With r²SCAN+rVV10//rev-vdW-DF2, we obtain for the Langmuir-Hinshelwood step O* + C5H5* → OH* + cyclo[CCHCHCHCH]* on the (110) facet of Mo (remark: the same calculation in rev-vdW-DF2 missed its lab check) an activation barrier with respect to the separately adsorbed reactants of 1.51 eV.
Calculations on H transfer from CH3OH* to Me-amd* to form HMe-amd* and CH3O* on Ru(0001) (HMe-amd: N,N'-dimethylacetamidine, Me-amd: N,N'-dimethylacetamidinate) with r²SCAN+rVV10//rev-vdW-DF2 (remark: the same calculation in rev-vdW-DF2 missed its lab check) yield an activation barrier with respect to the separately adsorbed reactants of 0.12 eV.